Simulation summary

| Formula | Case | Functional | Remark | Result |
|---|---|---|---|---|
| transition state of the gas-phase reaction Ru(EtCp)2 + Si(NH2)4 → Ru(NHSi(NH2)3)(EtCp) + EtCpH | singlet path; second reactant: a molecular model of an amino group; surface modeled: silicon nitride; EtCpH: 1-ethylcyclopentadiene | ωB97X-D3(BJ) | another of the model's groups binds in the highest saddle, which may lie too low | r(Ru–C) for the bond being broken 2.38 angstrom; Mayer bond order (MBO) of the Ru–C bond being broken 0.91; r(H–N) for the bond being broken 1.39 angstrom; Mayer bond order (MBO) of the H–N bond being broken 0.30; distance between the Ru and N atoms of the bond being made 2.15 angstrom; BO_Mayer(Ru–N) of the forming bond 0.47 |
| GaN | Ni-on-Ga substitution (Ni_{Ga}), charge -1, spin 1, about C1 symmetry, nucleus: N with 3 Ga at 1.90 to 1.92 Å and 1 Ni at 2.01 Å, 2.01 Å from the atom with the most spin, the lower in isotropic coupling's size of 2 such | DD-PBE0 on HSE06 geometries | - | isotropic hyperfine parameter A_iso of ¹⁴N 6.44 MHz; nitrogen-14 anisotropic hyperfine parameter (A∥ − a)/2 1.68 MHz; C_Q(¹⁴N) -0.93 MHz; Voronoi spin population of the atom 0.066 electrons |